Task: estimate the HSE06 hybrid DFT result for a two-dimensional (2D) nanosheet of CdAs2SnS6 (keeping the CdP2SnS6 lattice).
Answer: ionisation energy 6.0 eV

Task: estimate the r2SCAN meta-GGA result for a sheet of Sc2SeTe2 (+1% uniaxial strain in its plane, at right angles to a shortest lattice vector).
Answer: ionisation energy 5.7 eV

Task: estimate the HSE06 hybrid DFT result for a two-dimensional (2D) nanosheet of Ti2N2ClBr (keeping the Zr2N2ClBr lattice) (remark: doubtful).
Answer: ionisation energy 7.8 eV

Task: estimate the LAK result for a two-dimensional (2D) nanosheet of ZrSnS2Se2 (-1% uniaxial strain along the shortest lattice vector) (remark: doubtful).
Answer: ionisation energy 6.3 eV

Task: estimate the GGA-PBE result for a two-dimensional (2D) nanosheet of aluminum nitride.
Answer: ionisation energy 5.3 eV

Q: What does HSE06 hybrid DFT give for a two-dimensional (2D) nanosheet of BiSbSe3 (remark: doubtful)?
A: The ionisation energy is 6.1 eV.

Q: What does DFT-LDA give for a two-dimensional (2D) nanosheet of Ge2PBr (in-plane strain: +1%, biaxial)?
A: The ionisation energy is 5.8 eV.

Q: What does HSE06@PBE give for a two-dimensional (2D) nanosheet of Zn2PBr (-0.75% uniaxial strain along the shortest lattice vector) (remark: doubtful)?
A: The ionisation energy is 4.8 eV.

Q: What does r2SCAN meta-GGA give for a two-dimensional (2D) nanosheet of ZrPtS2Se2 (remark: doubtful)?
A: The ionisation energy is 6.2 eV.

Task: estimate the r2SCAN meta-GGA result for a two-dimensional (2D) nanosheet of WMoSe4 (in-plane strain: +1.6%, biaxial).
Answer: ionisation energy 5.5 eV

Q: What does r2SCAN meta-GGA give for a two-dimensional (2D) nanosheet of GeBi2Te4 (in-plane strain: +1%, biaxial) (remark: doubtful)?
A: The ionisation energy is 4.8 eV.

Q: What does r2SCAN meta-GGA give for a two-dimensional (2D) nanosheet of ScSbTe3?
A: The ionisation energy is 5.4 eV.